Computed values

Calculations on calcium substituted for lead at the head-to-tail 90° (101) domain boundary in tetragonal PbTiO3 (defect of charge 0 located at (0, 0, 0) in the paraelectric parent cell, one per 89 Å² of wall area) with r2SCAN on r2SCAN+rVV10 geometries (remark: not checked against measurements) yield a defect–wall interaction energy, with attraction counted as positive of 0.003 eV and a defect energy offset between the two domains, magnitude of 0.001 eV.